Calculated properties

PBE0-D3(BJ) run on the gas-phase reaction RuCp(SiH3)(CO)2 → Ru(SiH3)(CO)2 + Cp finished: shortest Ru–C bond distance to the departing ligand in the reactant = 2.248 Å, maximum Ru-C distance to the leaving ligand in the reactant = 2.275 Å, total Wiberg-Mayer bond order to the leaving ligand = 1.11, q_Bader(LG), reactant (LG = leaving group) = -0.18 e, bond snapping energy (electronic, unrelaxed fragments) = 520 kJ mol⁻¹